Simulation summary

We ran HSE06 on Zn2InTaO6 (R3, #146) and found that its calculated lowest direct bandgap is 4.72 eV.

When PtBe (R-3m) is calculated with r2SCAN, the rigidity modulus is 54 GPa and the Young's modulus is 149 GPa.

When Sc4TaC4 (R-3m, #166) is calculated with r2SCAN, the formation energy from the elements is -0.68 eV atom⁻¹.

We ran r2SCAN on cubic antiperovskite Mg3SbN and found that its formation energy from the elements is -0.76 eV atom⁻¹.

We ran r2SCAN on Sc3NiPd2 (P4/mmm) and found that its rigidity modulus is 43 GPa and its Young's modulus is 116 GPa.

We ran r2SCAN on a (0 0 1)-oriented Ca2La2CuSb4S12 surface (P1, #1) and found that its E_surf is 0.45 J/m^2.

We ran r2SCAN on PdGeS (Pca21, #29) and found that its crystallographic density Dx is 6.77 g/cc, its energy relative to competing phases is -34 meV per atom and its crystal binding energy relative to isolated atoms is 4.13 eV atom⁻¹.

When AlTiO2(AsO4) (C2, #5) is calculated with HSE06, the calculated lowest direct bandgap is 4.71 eV, the calculated band gap including spin-orbit coupling is 4.65 eV, the crystallographic density Dx is 3.57 g/cc and the energy relative to competing phases is 56 meV per atom.

When BaLa11Sb4Te8 (P4/mmm) is calculated with r2SCAN+rVV10, the mean atomic volume is 34.7 Å^3/atom.

We ran r2SCAN on CsGd2Ru6Si4As2 (I4/mmm, #139) and found that its average surface energy γ_avg of the Wulff particle is 0.73 J/m^2, its fractional area of the dominant set of symmetry-equivalent faces on the Wulff polyhedron is 70 %, its flatness of the crystal's equilibrium form is 5.01, its degree of elongation of the equilibrium particle shape is 1, its sphericity Ψ of the equilibrium particle shape is 0.63 and its ΔEf (5 nm particle) is -0.636 eV atom⁻¹.

When B2TeO6 (P-1, #2) is calculated with HSE06, the calculated lowest direct bandgap is 5.34 eV.

When Ag2Au3Sc5O10 (C2/m, #12) is calculated with r2SCAN, the energy relative to competing phases is 12 meV per atom and the crystal binding energy relative to isolated atoms is 5.69 eV atom⁻¹.